Computed values

water-solvated [MnCl₃(H₂O)₃] complex, octahedral geometry, quintet state; B3LYP-D4/C-PCM with no outer waters; length of the shortest Mn–Cl bond 2.270 Å; Mn–Cl bond length (max) 2.286 Å; shortest Mn–O(water) distance 2.094 Å; longest Mn–O(aqua) distance 2.286 Å
water-solvated [MnCl₂(H₂O)₄] complex, octahedral coordination, spin sextet; B3LYP-D4/C-PCM with no outer waters; length of the shortest Mn–Cl bond 2.454 Å; Mn–Cl bond length (max) 2.468 Å; shortest Mn–O(water) distance 2.267 Å; longest Mn–O(aqua) distance 2.276 Å